Computed values

Within DFT-r2SCAN, triclinic Sr2N3 (space group P1, triclinic) is found to have a formation energy from the elements of -0.57 eV per atom. Within DFT-r2SCAN, cubic HfTiFe4 (space group F-43m, cubic) is found to have a formation energy from the elements of -0.24 eV per atom. Experimentally, Li3Bi (Fm-3m) has a formation enthalpy of -234 kJ/mol, or -0.607 eV/atom. Within DFT-PBE, rhombohedral lithium bismuthide (Li3Bi) (space group R3m, rhombohedral) is found to have a formation energy from the elements of -0.53 eV per atom. tetragonal ZrTiSi (space group I4/mmm, tetragonal) was studied in DFT-r2SCAN, where its formation energy from the elements equals -0.83 eV per atom.